Calculated properties

[r²SCAN+U] Mo₈O₁₅ (No. 25): calculated density = 6.02 g/cm^3, DOS at the Fermi level = 0.131 per eV per atom